According to LAK on r2SCAN geometries, an In atom (bonded to 6 O at 2.12 to 2.29 Å) in amorphous InGaZnO4 of low density (5.24 g/cm³) (defect-free, quenched sample 7) (remark: such values missed their lab check, which had only other elements; a learned potential made the glass) has a QCC C_Q for In-115 of 180 MHz.
According to PBEsol ΔSCF on r2SCAN+rVV10 geometries, a C atom (bonded to 2 H, C and Al, and to Ti of the surface) of intact adsorbed AlEt3 on clean (100)-oriented TiN surface (θ = 0.86 nm⁻²) (remark: not checked against measurements; the hole is probably overscreened in this small cell) has a core-level C 1s binding-energy shift (relative to C bonded to 2 H, C and Al in gaseous AlEt3, after adding the adsorbate-free surface's work function) of -1.92 eV.